DFT results

## K$_{2}$NaCl$_{3}$ (potassium sodium chloride) in #164
r2SCAN results
ΔH$_{f}$: -2.17 eV atom⁻¹

## Tm2Te5O13 in P-1
r2SCAN+rVV10 results
ΔH$_{f}$: -1.94 eV atom⁻¹

## CsEuMo$_{2}$O$_{8}$ (cesium europium molybdenum oxide) in #49
r2SCAN results
ΔH$_{f}$: -2.49 eV atom⁻¹

## Ca$_{2}$RhCu$_{3}$ intermetallic in #166
r2SCAN results
ΔH$_{f}$: -0.26 eV atom⁻¹

## YMg$_{4}$Pd intermetallic in #51
r2SCAN+rVV10 results
ΔH$_{f}$: -0.33 eV atom⁻¹

## nickel(II) telluride in #166
r2SCAN+rVV10 results
ΔH$_{f}$: -0.18 eV atom⁻¹
observed: NiTe (P63/mmc): formation enthalpy = -38 kJ/mol, or -0.197 eV/atom (298 K)

## Cu$_{4}$ZrS$_{4}$ (copper zirconium sulfide) in #121
r2SCAN+rVV10 results
ΔH$_{f}$: -0.69 eV atom⁻¹

## YPtSb in F-43m
r2SCAN results
ΔH$_{f}$: -1.36 eV atom⁻¹

## V3WAl2C2 in P63/mmc
r2SCAN results
ΔH$_{f}$: -0.47 eV atom⁻¹

## LiAg$_{7}$Al$_{8}$S$_{16}$ (lithium silver aluminum sulfide) in #82
r2SCAN results
ΔH$_{f}$: -0.99 eV atom⁻¹

## CdInSbTe in #25
r2SCAN+rVV10 results
ΔH$_{f}$: -0.30 eV atom⁻¹

## Sn$_{2}$Te$_{5}$ (tin telluride) in #12
r2SCAN results
ΔH$_{f}$: -0.10 eV atom⁻¹

## Br$_{5}$Cs$_{2}$NbSe in #107
HSE06+D3 results
ΔH$_{f}$: -1.44 eV atom⁻¹

## CuInSnS4 in P4122
r2SCAN results
ΔH$_{f}$: -0.60 eV atom⁻¹

## B$_{6}$Ca$_{6}$HfO$_{18}$Zn in #148, no spin
r2SCAN results
ΔH$_{f}$: -2.99 eV atom⁻¹

## C$_{5}$FTi$_{6}$ in #12
r2SCAN results
ΔH$_{f}$: -1.27 eV atom⁻¹

## Pd$_{20}$Zn$_{3}$P$_{6}$ (palladium zinc phosphide) in #225
r2SCAN results
ΔH$_{f}$: -0.48 eV atom⁻¹

## FLa$_{4}$N$_{3}$ in #166
r2SCAN results
ΔH$_{f}$: -1.93 eV atom⁻¹

## Bi$_{3}$ScO$_{6}$ (bismuth scandium oxide) in #148
r2SCAN results
ΔH$_{f}$: -1.81 eV atom⁻¹

## antifluorite dirhodium phosphide
r2SCAN results
ΔH$_{f}$: -0.84 eV atom⁻¹

## Zn3TeS2 in Cc
r2SCAN results
ΔH$_{f}$: -0.81 eV atom⁻¹

## Nb$_{2}$Ga$_{5}$ intermetallic in #127
r2SCAN results
ΔH$_{f}$: -0.31 eV atom⁻¹

## BaAg2Ge2 in I4/mmm
LDA results
ΔH$_{f}$: -0.40 eV atom⁻¹

## ZrMoO4 in P2/c
r2SCAN+rVV10 results
ΔH$_{f}$: -2.83 eV atom⁻¹